Crystal	System	Method	Si-Si bond length of the newly formed bond in the product [Å]	d(H-Si) of the new bond, product [Å]
otherwise H-covered Si(001)-2×1 with rebonded SB steps	reaction SiH3Cl(g) → SiH2Cl* + H* (dissociative adsorption) at two neighbouring rebonded atoms at a step's foot (bare Si and bare Si), 4.73 nm² cell	r2SCAN+rVV10	2.33	1.49